compound	space group	case	measured	functional	remark	formation energy [eV per atom]
rhombohedral CrSb₃S₈	R3̄m	sheet, number of layers: 1	-	DFT-HSE06	doubtful: it includes the strain energy of another functional's geometry	-0.30
tetragonal In₂GaTe₃	I4/mmm	-	-	PET-OMAD-S (machine-learned potential)	-	-0.26
tetragonal TiW₄Si₁₀	I4/mmm	-	-	DFT-HSE06	-	-0.38
orthorhombic BaNb₂O₆ (barium metaniobate)	Pbam	-	-	DFT-PBEsol	-	-2.95
BaCdTiSe4	P21/m	-	-	DFT-PBEsol	-	-1.12
tetragonal MoW₃Co₂Ni₈Cu₂	I4/mmm	-	-	PET-OMat-S (machine-learned potential)	-	0.19
triclinic Ni₆Au₂Sn₄BiSb	P1	-	-	GAM	doubtful: it includes the strain energy of another functional's geometry	-0.04
Ta3Mo	Pmma	-	-	WC	doubtful: it includes the strain energy of another functional's geometry	-0.09
orthorhombic Cu₄Zn₂SnGeSe₈	Amm2	-	-	DFT-r2SCAN	-	-0.45
rhombohedral Ta₄Mo₃	R3̄m	-	-	DFT-HSE06	doubtful: it includes the strain energy of another functional's geometry	-0.20
orthorhombic La₃Pd₄Ga₄	Immm	-	-	DFT-HSE06	-	-0.95
cubic CaMgAgGa	F4̄3m	-	-	DFT-r2SCAN	-	-0.29
monoclinic FeCo₂Pd₂Pt	Cm	-	-	SevenNet-l3i5 (machine-learned potential)	-	0.05
orthorhombic Fe₆Co₂PdPtNi₆	Fmm2	-	-	DFT-r2SCAN	-	-0.11
orthorhombic GaO (gallium monoxide)	Immm	-	-	DFT-r2SCAN	-	-1.70
monoclinic Ca₂AlGaAs₂O₂	Cm	-	-	MACE-MPA-0+D3(BJ) (machine-learned potential)	-	-1.84
monoclinic YScN₂	C2/m	-	-	DFT-PBEsol	-	-1.93
PtAgBi2	P-3m1	-	-	r2SCAN-L	doubtful: it includes the strain energy of another functional's geometry	-0.13
monoclinic Ce₄N₂Se₃	C2/c	-	-	DFT-r2SCAN	doubtful: it includes the strain energy of another functional's geometry	-2.06
tetragonal Y₂NbVO₈	I4̄m2	-	-	DFT-r2SCAN	-	-3.37
monoclinic PdPtAg₂O₄	P2/m	-	-	DFT (LDA)	-	-0.59
monoclinic Y₃GeTe₂	C2/m	-	-	PET-OMat-S (machine-learned potential)	-	-1.32
CaZrAsPO8	Cm	-	-	DFT-r2SCAN	-	-2.73
rhombohedral TiTaCN	R3m	-	-	BEEF-vdW	doubtful: it includes the strain energy of another functional's geometry	-1.07
monazite-type strontium selenate	-	-	formation enthalpy -1143 kJ/mol (298 K)	DFT-r2SCAN	-	-1.86
RuCo2Ni2Al5	Amm2	-	-	SOGGA	doubtful: it includes the strain energy of another functional's geometry	-0.64
hexagonal BaPtZn	P6₃/mmc	-	-	DFT-HSE06	doubtful: it includes the strain energy of another functional's geometry	-0.72
monoclinic Co₄PdPt₂Mn₂	C2/m	-	-	DFT-HSE06	doubtful: it includes the strain energy of another functional's geometry	-0.27
monoclinic AuCu₆In₂	C2/m	-	-	DFT (LDA)	-	0.01
orthorhombic Sr₄Se₃Te	Pmmm	-	-	DFT-PBEsol	-	-1.97
Mg2VI6	C2/m	sheet, 1 layer	-	r2SCAN+D3(BJ)	-	-1.28
tetragonal CaRuAsF	P4/nmm	-	-	DFT-HSE06	doubtful: it includes the strain energy of another functional's geometry	-2.04